[a collision-limit estimate on PBE0-D3(BJ)] gas-phase reaction [AlH2(OEt)]2 → 2 AlH2(OEt) (remark: not checked against measurements): log10 of the upper-bound first-order rate constant (s⁻¹) in the high-pressure limit at 200 °C = -7.3, log10 of the upper-bound first-order rate constant (s⁻¹) in the high-pressure limit at 300 °C = -2.5, log10 of the upper-bound first-order rate constant (s⁻¹) in the high-pressure limit at 400 °C = 0.8
[r2SCAN] Yb-substituted wurtzite AlN (16.7% cation-site substitution), zero stress, one Al40Yb8N48 special quasirandom structure (SQS): v_L along c at constant D = 8.22 km s⁻¹
[RPA+rSE@PBEsol//r2SCAN+rVV10] AlMe2Cl adsorbed on Si0.5Ge0.5(100), with OH on each dimer's Si and H on its Ge, on alternate sides of the row, coverage 0.82 per nm², intact (remark: not checked against measurements; one random arrangement of the alloy; counts from the monomer, though the vapour can be largely dimers): E_ads (negative for stable adsorption) = -1.58 eV
[r2SCAN+rVV10] CHF3 adsorbed on H-terminated Si(111), with one H on each top Si atom, not dissociated, surface concentration 0.87E14 cm-2: net charge of the adsorbed species by Bader partitioning = -0.03 e, ΔE_vac on adsorption = 0.38 eV